Computed values

formula, symmetry, case, method, remark, relaxation volume of the defect with charge 0 [Å3]
zinc-blende gallium antimonide, "F-43m, cubic", "interstitial O (O_i), in the lowest form on its migration path", HSE06, not checked against measurements, 15.1